{"formula": "zinc blende Al0.75Sc0.25N with Ga on 33.3% of the cation sites", "case": "stress-free, one quasi-random Al20Ga16Sc12N48 cell", "xc": "r2SCAN+rVV10", "effective coordination number of N": 3.9, "mean bond length of N [Å]": 1.953}
{"formula": "Cu2O(100) with 5.6 bridging OH per nm² (a model of copper's native oxide)", "case": "reaction Ru(C6H6)(chd) → C12H13Ru* + H* (by C-H scission, and then H2O leaves to the gas, taking the surface's OH with it; Ru(C6H6)(chd) = (benzene)(1,3-cyclohexadiene)ruthenium), 1.43 nm² cell, gas at 10 Pa", "xc": "transition-state theory on r2SCAN+rVV10", "remark": "this method missed its lab check on sticking probabilities; a lower path may exist; an upper limit", "log10 of the net rate per site in s⁻¹, ignoring competing reactions (150 °C)": -6.7, "log10 of the net rate per site in s⁻¹, ignoring competing reactions (250 °C)": -5.5, "log10 of the net rate per site in s⁻¹, ignoring competing reactions (350 °C)": -4.7, "log10 of the net rate per site in s⁻¹, ignoring competing reactions (450 °C)": -4.0}